Simulation summary

Hf2NbWC4 (space group Pmmn) by r2SCAN meta-GGA -> magnetic moment 0.0 μB/atom
Wadsley–Roth Nb9O21(PO4) (space group I-4), (1 0 1) face by r2SCAN meta-GGA (remark: may be polar) -> specific surface energy 1.0 J/m2
Ba3BiN (space group Pm-3m) by r2SCAN meta-GGA -> calculated band-gap energy 0.1 eV
Co4Pt23 (space group P-31m) by r2SCAN meta-GGA (remark: the magnetic order is undecided) -> magnetic moment 0.0 μB/atom